Simulation summary

compound  space group  functional  density of states within about 0.2 eV of the Fermi energy [states/eV per atom]
SrCoCdGa2  P4/mmm  r²SCAN  0.700
Zr2WGe6  C222  WC  0.273